Computed values

formula & symmetry & experiment & functional & result \\
\hline
MgKP & P4/nmm & - & PBE & calculated density 2.06 g/cm³; energy above the convex hull of competing phases -150 meV/atom; cohesive energy 2.62 eV/atom \\
Na2CuNiF6 & P21/c & - & r2SCAN+U & calculated density 4.10 g/cm³; energy above the convex hull of competing phases 3 meV/atom \\
Rb$_2$Te$_3$ & Immm & - & r²SCAN & calculated density 4.56 g/cm³; energy above the convex hull of competing phases 7 meV/atom; cohesive energy 2.53 eV/atom \\
WCo$_2$Cl$_7$ & P2/c & - & r2SCAN+U & calculated density 3.29 g/cm³; energy above the convex hull of competing phases 18 meV/atom \\
F$_5$ISi & Cm, #8 & - & r2SCAN+D4 & calculated density 3.11 g/cm³; energy above the convex hull of competing phases 130 meV/atom \\
LaLiO$_2$ & P2$_1$/c & - & r²SCAN & calculated density 5.64 g/cm³; energy above the convex hull of competing phases 10 meV/atom; cohesive energy 5.83 eV/atom \\
FeNaK$_3$Cl$_6$ & P2$_1$/m & FeNaK3Cl6 (rinneite, R-3c): density = 2.35 g/cm³ (specific gravity) & r2SCAN+U & calculated density 1.46 g/cm³; energy above the convex hull of competing phases 100 meV/atom \\
Bi$_3$GdO$_6$ & P2/c & - & r2SCAN+rVV10 & calculated density 8.50 g/cm³; cohesive energy 4.84 eV/atom \\
CrScF$_5$ & C2/c & - & r2SCAN+U+rVV10 & calculated density 3.23 g/cm³; energy above the convex hull of competing phases 36 meV/atom \\
Mn$_2$LiNaCl$_6$ & P2$_1$2$_1$2 & - & r²SCAN & calculated density 2.82 g/cm³; energy above the convex hull of competing phases 59 meV/atom; cohesive energy 3.44 eV/atom \\
GaCo$_4$Fe$_3$ & R-3m & - & r²SCAN & calculated density 8.57 g/cm³; energy above the convex hull of competing phases -3 meV/atom; cohesive energy 4.71 eV/atom; density of states at the Fermi level 0.15 per eV per atom \\
cubic double perovskite BiYBa$_2$O$_6$ & - & - & r²SCAN & calculated density 6.97 g/cm³; energy above the convex hull of competing phases 7 meV/atom; cohesive energy 5.42 eV/atom \\
BiCs$_4$SbCl$_{12}$ & R-3m & - & r2SCAN+rVV10 & calculated density 3.77 g/cm³; energy above the convex hull of competing phases 13 meV/atom; cohesive energy 3.07 eV/atom \\
potassium hexafluoroarsenate(V) & R-3 & - & r²SCAN & calculated density 3.43 g/cm³; energy above the convex hull of competing phases -243 meV/atom; cohesive energy 3.77 eV/atom \\
BaLi$_2$S$_2$ & I4/mmm & - & r²SCAN & calculated density 3.51 g/cm³; cohesive energy 4.06 eV/atom \\
Cd3AsI3 & Amm2 & - & r²SCAN & calculated density 4.94 g/cm³; energy above the convex hull of competing phases 6 meV/atom; cohesive energy 1.95 eV/atom \\